DFT results

Compound, Case, Functional, Remark, Binding energy to the surface (negative if bound) [eV], Adsorption energy difference from the bare surface (positive if weaker) [eV]
CO(ads) on Cl-precovered Mo(110) with an Cl areal density of 8.9 × 10^14 cm⁻², periodic surface cell of 1.12 square nanometres, rev-vdW-DF2, this method missed its lab check on clean surfaces, -1.11, 0.86